Computed values

Compound, System, Theory, Remark, Vertical level above valence band of monoclinic ZrO2 (charge 0 to +1) [eV], Relaxation energy after the vertical transition (charge 0 to +1) [eV], Mass-weighted displacement ΔQ between the charge states (+1/0) [amu^½ Å]
an O vacancy near the interface of monoclinic ZrO2(001) on amorphous SiO2, "0.5 Å into the monoclinic ZrO2 from interface 2, at a site bonded to 1 Si + 2 Zr", DFT-HSE06, one site in one model; a metastable level; this method missed its lab check; includes rebonding, 1.59, 1.82, 8.9